Simulation summary

(1 0 0)-oriented Pd₃Pt₄Sb surface (I4/mmm, No. 139), thickness t = 7.9 Å / r2SCAN meta-GGA / work function: 5.11 eV
(1 0 0)-oriented MoNb₃CN₂ surface (Immm, No. 71), thickness t = 10.9 Å / r2SCAN meta-GGA / work function: 3.34 eV
(112̄0)-oriented GaCuPdBa surface (R3m, No. 160), thickness t = 8.7 Å / r2SCAN meta-GGA / work function: 2.99 eV
SrMgCu2Ga2 (P-3m1), (11-20) surface, 6.4 Å film / optB88-vdW / work function: 4.01 eV
Au5Ag6Ga, (001) film, about 12 Å thick ({110} on the underlying tetragonal axes), with Li for the outermost Ag / BEEF-vdW / work function: 4.06 eV
(1 0 0)-oriented AlCo₂Ti surface (Imm2, No. 44), thickness t = 9.2 Å / DFT-LDA (remark: doubtful: a missing or small moment may come from starting with too little spin, or none) / work function: 4.63 eV
(0 0 1)-oriented CuAu₈ surface (I4/mmm, No. 139), thickness t = 7.9 Å / HSE06 hybrid DFT (remark: doubtful) / work function: 4.86 eV
(1 1 0)-oriented Al₅Co₄Ta surface (P4/mmm, No. 123), thickness t = 6.0 Å / HSE06 hybrid DFT / work function: 4.56 eV
(1 1 0)-oriented AuRu₂Y₃ surface (P4/mmm, No. 123), thickness t = 9.6 Å / HISS / work function: 3.47 eV
ZrNiCuAl (P-6m2), (11-20) surface, 6.2 Å film / HSE06 hybrid DFT / work function: 4.42 eV
TaCu2 (P6/mmm), (11-20) surface, 8.4 Å film / rev-vdW-DF2 / work function: 5.16 eV
Fe3Al2Si (P63/mmc), (10-10) surface, 12.4 Å film / DFT (PBEsol) / work function: 4.52 eV
(1 0 0)-oriented GaNiRuV surface (I4̄m2, No. 119), thickness t = 5.7 Å / HSE06 hybrid DFT / work function: 4.55 eV
Pd2Ni6N (Fm-3m), (111) surface, 4.2 Å film / r2SCAN+rVV10 / work function: 5.24 eV
(1 0 0)-oriented Ag₃Au₄Pd surface (I4/mmm, No. 139), thickness t = 8.1 Å / r2SCAN+SOC / work function: 4.74 eV
PtY₂Si, slab cut parallel to the (001) plane, about 7 Å thick, orientation given in the ordered crystal's axes, with lutetium in place of the outermost yttrium / TM / work function: 2.87 eV
(1 0 0)-oriented SnZn₂Sc₂ surface (P4/mbm, No. 127), thickness t = 10.2 Å / DFT-LDA / work function: 3.66 eV
(101̄0)-oriented Cu₂CaSi surface (R3̄m, No. 166), thickness t = 3.5 Å / r2SCAN meta-GGA (remark: doubtful) / work function: 3.17 eV
(1 1 0)-oriented Al₂PdPtBa surface (Cmme, No. 67), thickness t = 4.5 Å / v2-sregTM / work function: 2.53 eV
(1 0 0)-oriented Ta₄CS₅ surface (C2/m, No. 12), thickness t = 14.6 Å / MS1 (remark: doubtful) / work function: 4.06 eV
(1 0 0)-oriented Cu₂La₂O₅ surface (Pbam, No. 55), thickness t = 8.1 Å / HSE03 / work function: 3.55 eV
(112̄0)-oriented ZnAg₂La surface (R3̄m, No. 166), thickness t = 6.9 Å / r2SCAN meta-GGA / work function: 3.51 eV
(1 1 0)-oriented Pt₃Co surface (Pmmm, No. 47), thickness t = 8.8 Å / r2SCAN meta-GGA / work function: 5.42 eV
Zr2CuZn6 (P-3m1), (10-10) surface, 9.3 Å film / HSEsol+SOC / work function: 3.87 eV